With r²SCAN+rVV10, we obtain for Pnma NaMgF3(101) on Pa-3 SrN2O6(100) an ideal work of separation of 0.636 J m⁻², a closest atomic contact across the interface of 2.12 Å and an interface dipole (ID) of -0.794 eV.

With r²SCAN+rVV10, we obtain for tetragonal Rb₂CaH₄(001)/tetragonal SnO₂(100) an ideal work of separation of 0.345 J m⁻², a closest atomic contact across the interface of 2.98 Å and an interface dipole (ID) of -1.79 eV.

With PBEsol, we obtain for Y₃Zr₃NiSb₂ [P6̄2m] a crystal density of 6.64 g/cm3, an energy above the convex hull of competing phases of 87 meV atom⁻¹ and a DOS at the Fermi level of 1.75 per eV per atom.

With r²SCAN+rVV10 with HSE06 band edges, we obtain for F-43m GaAs(110) on C2/m Al2O3(100), fit 2 a valence band offset (GaAs relative to Al₂O₃) of 2.47 eV and a conduction band offset (GaAs relative to Al₂O₃) of -2.86 eV. In the lab, the interface of GaAs with Al2O3 shows a valence band offset of 3.67 eV (GaAs's edge is the higher, film, HR-XPS core-level) and a conduction band offset of 2.09 eV (Al2O3's edge is the higher, (100) face, ALD film on S-passivated n-GaAs, XPS and energy loss).

With r²SCAN+rVV10 with HSE06 band edges, we obtain for a cubic AcH₂(110)/cubic KZnF₃(110) stack (remark: this method failed a lab check: a barrier's change between two metals on one substrate) a Schottky barrier Φn of 0.768 eV and a Schottky barrier Φp of 5.61 eV.

With r²SCAN+rVV10 with HSE06 band edges, we obtain for a film of α-Li₂O(111) on rhombohedral Ba₃As₂O₈(0001) a valence band offset (Li₂O relative to Ba₃As₂O₈) of 1.87 eV and a conduction band offset (Li₂O relative to Ba₃As₂O₈) of 2.26 eV.

Calculations on P3121 AlPO4(0001) on C2/c Nb2O5(100), fit 2 with r²SCAN+rVV10 with HSE06 band edges yield a valence band offset (AlPO₄ relative to Nb₂O₅) of -0.425 eV and a conduction band offset (AlPO₄ relative to Nb₂O₅) of 3.31 eV.

Calculations on orthorhombic CrB(111)/hexagonal Ti₂AlC(0001) with r²SCAN+rVV10 yield an ideal work of separation of 5.13 J m⁻², a closest atomic contact across the interface of 2.18 Å and a Φ(CrB) − Φ(Ti₂AlC) of 0.325 eV.

Calculations on a film of cubic Si(100) on monoclinic SrAl₄O₇(110) with r²SCAN+rVV10 with HSE06 band edges yield a valence band offset (Si relative to SrAl₄O₇) of 3.90 eV and a conduction band offset (Si relative to SrAl₄O₇) of -0.573 eV.

With r²SCAN+rVV10, we obtain for hexagonal Pm(0001)/B2 NdCd(111) an ideal work of separation of 2.01 J m⁻², a closest atomic contact across the interface of 3.03 Å and a Φ(Pm) − Φ(NdCd) of -0.343 eV.

Calculations on P63/mmc Cd(0001) on Fm-3m CdF2(111) with r²SCAN+rVV10 (remark: this method failed a lab check: work of separation) yield an ideal work of separation of 0.602 J m⁻².

Calculations on Y₂Hf₂Cu₂O [I4/mmm] with r2SCAN yield a net spin moment of 0.00 Bohr magnetons per atom.